First-principles data

crystal & symmetry & case & functional & remark & result & experimental value \\
\hline
Sn6Ge2SSe5Te2 & Pm & - & PBE0@PBE & - & calculated bandgap energy 1.83 eV & - \\
CoNi$_3$ & R$\bar{3}$m, #166 & - & PBEsol & - & N(E) within ~0.2 eV of E$_F$ 1.229 states/eV per atom; avg. Fermi velocity v$_F$ 2.942 10⁵ m/s; degree of spin polarisation around E$_F$ -73.59 %; largest atomic spin magnetic moment 1.687 Bohr magnetons & CoNi3 (Fm-3m): ordered moment 1.9 μB (for Co, neutron diffraction) \\
BiSbSe3 & - & sheet & revPBE & - & calculated minimum vertical band gap 0.925 eV & - \\
TiSn2Se6 & C2/m & -1.5% uniaxial strain along [010], other dimensions held & PBE+D3(BJ) & - & N(E) within ~0.2 eV of E$_F$ 0.307 states/eV per atom; elastic strain energy 1.879 meV/atom; σ (uniaxial, tension positive) -1.500 GPa & - \\
LaAlNb$_2$O$_8$ & C2, #5 & - & PBE & - & calculated density 5.566 g cm⁻³; average nearest-neighbor distance ⟨d$_{NN}$⟩ 1.922 Å; lattice parameter along the a axis 6.881 Å; unit-cell parameter b 10.53 Å; unit-cell edge length c 5.058 Å; β angle of the conventional unit cell 128.6 degrees & - \\
indium disilicate (In$_2$Si$_2$O$_7$) & C2/m, #12 & +2.25% (100) biaxial strain, out-of-plane dimension fixed & PBE+D3(BJ) & doubtful & directionally averaged hole effective mass (harmonic mean) 2.122 mₑ & - \\
BiSbS$_3$ & C2, #5 & +3.6% equibiaxial strain in (100) & PBE+D3(BJ) & doubtful: it relaxed to a cell whose proportions differ from the given one's by over 8% & calculated bandgap energy 0.87 eV & - \\
Ga2AlAs3 & P-4m2 & +4.5% biaxial strain in the (110) plane & PBE+D3(BJ) & - & calculated minimum vertical band gap 0.221 eV & - \\
NaCoO2 & R3m & - & PBE & - & relative energy vs. the R$\bar{3}$m polymorph 32.33 meV/atom & - \\
ordered Sn$_{0.25}$Ge$_{0.75}$Se & Pm, #6 & +1.5% equibiaxial strain in (001) & LDA & - & atomic volume 23.3 A^3/atom & - \\
CaSrTi$_2$O$_6$ & Amm2, #38 & - & PBE & - & formation energy -3.13 eV per atom & - \\
CdZnAsI & P3m1, #156 & - & PBE+D3(BJ) & - & formation energy -0.31 eV per atom & - \\
CaF2-type nickel disilicide & - & - & GFN1-xTB (tight binding) & - & min. optical phonon freq. at Γ (imag. as negative) 175.5 cm⁻¹ & - \\
Na$_2$AgSbBr$_6$ & Fm$\bar{3}$m, #225 & - & PBEsol & - & directionally averaged hole effective mass (harmonic mean) 0.281 mₑ & - \\
B1 lanthanum phosphide & - & - & HSEsol & - & calculated bandgap energy 0.00 eV & - \\
NaCl-type tin monoselenide & - & - & PBE & - & stiffness matrix element C11 124.6 GPa; stiffness matrix element C12 11.25 GPa & - \\